Simulation summary

Q: What does rev-vdW-DF2 give for Cu(CF3C(O)CC(CF3)O)(vtms) adsorbed on Al-terminated θ-CuAl2(001) (vtms: vinyltrimethylsilane, SiC5H12)?
A: The Cu-O bond length within the adsorbate is 2.20 Å, the longest O-C bond length within the adsorbate is 1.52 Å and the longest C-F bond length within the adsorbate is 1.38 Å.